Simulation summary

Formula & Symmetry & System & Theory & Result \\
\hline
Mg2CdHgTe4 & I-4 & neutral Mg interstitial, 32-atom cell & TASK & computed maximum gap around the Fermi energy 1.482 eV; computed E_LUMO − E_HOMO 1.482 eV \\
orthorhombic PdPtTi & Pnma, no. 62 & Zr replacing Ti (Zr_{Ti}), 1 out of 8 & PBEsol & DOS near EF (about ±0.4 eV) 0.619 states/eV per atom \\
hexagonal Ag3Pt2La & P6/mmm, no. 191 & neutral La vacancy (V_{La}), cell size N_atoms = 36 & HSE06 & DOS near EF (about ±0.4 eV) 0.270 states/eV per atom \\
hexagonal RuWHfC & P-6m2, no. 187 & - & PBEsol & DOS near EF (about ±0.4 eV) 0.530 states/eV per atom \\